Computed values

Crystal & Symmetry & System & Functional & Remark & Result \\
\hline
PbB$_2$Se$_2$S$_2$ & C2, monoclinic & - & CAM-B3LYP & doubtful: it includes the strain energy of another functional's geometry & alloy formation enthalpy from the I422 parent compounds PbB$_2$Se$_4$ and PbB$_2$S$_4$ 5.626 meV atom⁻¹ \\
BaCaS$_2$O$_8$ & R$\bar{3}$, rhombohedral & - & r2SCAN+D4 & without LO-TO splitting & maximum zone-center phonon frequency (no LO-TO splitting) 1171 cm⁻¹ \\
Pt$_2$AgAu & P2/m, monoclinic & -1% (001) biaxial strain & SOGGA & without LO-TO splitting & maximum zone-center phonon frequency (no LO-TO splitting) 218 cm⁻¹ \\
ordered In$_{0.4}$Ga$_{0.6}$As & I$\bar{4}$m2, tetragonal & - & DFT (PBEsol) & - & cell volume per atom 24.8 Å³/atom \\
Ba$_6$ZrS$_8$ & Fm$\bar{3}$m, cubic & - & r2SCAN meta-GGA & - & a 12.58 Å; theoretical density 3.909 g/cc; avg. NN distance r$_{NN}$ 2.908 Å; average S nearest-neighbor distance 2.764 Å \\
titanium orthosilicate & F$\bar{4}$3m, cubic & +3% (001) biaxial strain & DFT (PBEsol) & - & softest optical mode frequency at q = 0 (negative if unstable) 69.32 cm⁻¹ \\
Cs$_2$K$_2$Mg$_4$SbP$_3$ & I4mm, tetragonal & - & DFT (PBEsol) & - & softest optical mode frequency at q = 0 (negative if unstable) 46.72 cm⁻¹; direction-averaged optical dielectric constant 6.842; long-wavelength refractive index n$_∞$ averaged over polarisation directions 2.616 \\
SrGeAs$_2$O$_8$ & C2/m, monoclinic & - & DFT (PBEsol) & - & m$_e$* 0.44 m_0 \\